r2SCAN meta-GGA gives KLi3Pa2S6 (C2/m) a magnetic moment of 0.17 μB per atom.
r2SCAN+rVV10 predicts that trigonal EuRe$_{2}$O$_{8}$ (No. 164) has a magnetic moment of 0.64 μB per atom.
r2SCAN+U predicts that rhombohedral CdMn$_{2}$TiO$_{6}$ (No. 146) has a magnetic moment of 0.80 μB per atom.
r2SCAN+rVV10 gives monoclinic Rb$_{2}$LaPaSe$_{4}$ (No. 10) a magnetic moment of 0.00 μB per atom.
r2SCAN meta-GGA predicts that orthorhombic CrZn$_{3}$ (No. 63) has a magnetic moment of 0.00 μB per atom.
r2SCAN meta-GGA predicts that monoclinic Ni$_{7}$Pd$_{5}$ (No. 12) has a magnetic moment of 0.62 μB per atom.
r2SCAN+U gives trigonal K$_{3}$FeTe$_{2}$O$_{9}$ (No. 164) a magnetic moment of 0.00 μB per atom.
r2SCAN meta-GGA gives rhombohedral La$_{2}$Mg$_{2}$Ni$_{15}$ (No. 166) a magnetic moment of 0.28 μB per atom.
r2SCAN meta-GGA gives trigonal ZrTi$_{3}$C$_{2}$ (No. 164) a magnetic moment of 0.07 μB per atom.
r2SCAN+U predicts that cubic YZn$_{3}$Mn$_{4}$O$_{12}$ (No. 204) has a magnetic moment of 0.65 μB per atom.
r2SCAN+U predicts that K4PuF10 (C2/m) has a magnetic moment of 0.00 μB per atom.
r2SCAN+rVV10 predicts that orthorhombic GdSeAt (No. 59) has a magnetic moment of 0.00 μB per atom.
r2SCAN+U gives triclinic La$_{2}$Np$_{2}$O$_{9}$ (No. 2) a magnetic moment of 0.00 μB per atom.
r2SCAN+U gives triclinic Ac$_{2}$CoPuO$_{8}$ (No. 2) a magnetic moment of 0.25 μB per atom.
r2SCAN meta-GGA gives triclinic TiV$_{3}$Mo$_{3}$ (No. 2) a magnetic moment of 0.00 μB per atom.
r2SCAN+U+rVV10 predicts that rhombohedral NiMn$_{3}$O$_{8}$ (No. 166) has a magnetic moment of 0.75 μB per atom.
r2SCAN meta-GGA predicts that monoclinic SrCuCrS$_{3}$ (No. 11) has a magnetic moment of 0.00 μB per atom.
r2SCAN+rVV10 gives monoclinic C$_{18}$H$_{12}$FeN$_{5}$O$_{3}$ (No. 4) a magnetic moment of 0.03 μB per atom.
r2SCAN+U gives double perovskite Sr$_{2}$FeIrO$_{6}$ (No. 14) a magnetic moment of 0.70 μB per atom.
r2SCAN+rVV10 predicts that K2EuP2S7 (#5) has a magnetic moment of 0.50 μB per atom.
r2SCAN+rVV10 predicts that triclinic KCu$_{2}$TcBr$_{8}$ (No. 2) has a magnetic moment of 0.00 μB per atom.
r2SCAN+U gives monoclinic Fe$_{2}$Nb$_{2}$O$_{7}$ (No. 12) a magnetic moment of 0.00 μB per atom.
r2SCAN+U gives trigonal CrSnTaO$_{6}$ (No. 163) a magnetic moment of 0.00 μB per atom.
r2SCAN meta-GGA predicts that Ti5TaCo4 (P4/mmm) has a magnetic moment of 0.33 μB per atom.
r2SCAN meta-GGA predicts that orthorhombic Sc$_{3}$Mg$_{3}$In$_{2}$ (No. 47) has a magnetic moment of 0.11 μB per atom.
r2SCAN meta-GGA gives tetragonal La$_{2}$MnZnAs$_{2}$O$_{2}$ (No. 115) a magnetic moment of 0.00 μB per atom.
r2SCAN meta-GGA gives monoclinic Ag$_{2}$Pb$_{2}$NpO$_{6}$ (No. 12) a magnetic moment of 0.09 μB per atom.
r2SCAN+U gives tetragonal Sr$_{3}$FeRhO$_{7}$ (No. 107) a magnetic moment of 0.00 μB per atom.
r2SCAN+U predicts that LaCrGeO5 (Pbam) has a magnetic moment of 0.00 μB per atom.
r2SCAN meta-GGA gives TiVMoGa (F-43m) a magnetic moment of 0.06 μB per atom.
r2SCAN+rVV10 gives triclinic InPuSn$_{2}$Cl$_{8}$ (No. 2) a magnetic moment of 0.42 μB per atom.
r2SCAN+U predicts that trigonal SrCrAsO$_{6}$ (No. 149) has a magnetic moment of 0.11 μB per atom.